Within HSE06 on r2SCAN geometries, a PKA on the Si sublattice of O2Si (low-quartz structure, struck atom bound to 4 O, 0 K box of 180 atoms, launched with 29.7 eV of kinetic energy at one neighbour ca. 3° off their bond line, 3° off a direct hit on a bonded atom and 109° off the c axis, O lying 1.6 Å ahead at a lateral offset of 0.1 Å, one simulation) (remark: not checked against measurements) is found to have a highest potential energy of any trajectory frame, referenced to the ideal crystal of 21.72 eV.

Within r2SCAN molecular dynamics, a PKA on the O sublattice of Al2O3 (structure: corundum, PKA coordination: 4 Al, cell: 190 atoms, temperature: 0 K, recoil angle to [-1010]: ~3°, angle from head-on to a bonded neighbor: 48°, impact parameter: 0.1 Å (O atom 2.5 Å ahead), recoil energy: 22.6 eV, one trajectory) is found to have a potential energy relative to the perfect crystal at 2.73 fs of 2.04 eV, a potential energy relative to the perfect crystal at 4.1 fs of 4.63 eV, a potential energy relative to the perfect crystal at 5.51 fs of 7.90 eV, a potential energy relative to the perfect crystal at 8.67 fs of 12.80 eV, a potential energy relative to the perfect crystal at 12.81 fs of 12.69 eV and a potential energy relative to the perfect crystal at 19.51 fs of 13.35 eV.

Within HSE06 on r2SCAN geometries, a recoiling N atom in Si3N4 (β-Si3N4 structure, on a threefold axis, bonded to 3 Si, 182-atom cell at 0 K, kicked along [-0.17 -0.01 0.19 -1], 70° from pointing at a bonded neighbour, on a line that passes 1.2 Å from the N atom 3.8 Å ahead, one trajectory after a recoil of 15.7 eV) (remark: not checked against measurements) is found to have a highest potential energy of any trajectory frame, referenced to the ideal crystal of 13.63 eV.

Within r2SCAN molecular dynamics, a PKA on the Si sublattice of Si (Fd-3m) (E_PKA = 14.3 eV, one run, T = 0 K, 144 atoms, CN = 4 (Si), initial velocity along [0.83 -0.98 -1], 5° off the PKA→bonded neighbor vector, impact parameter b = 0.2 Å to Si 2.4 Å ahead) is found to have a potential energy relative to the perfect crystal at 37.89 fs of 6.63 eV, a potential energy relative to the perfect crystal at 56.49 fs of 9.70 eV and a potential energy relative to the perfect crystal at 82.35 fs of 10.50 eV.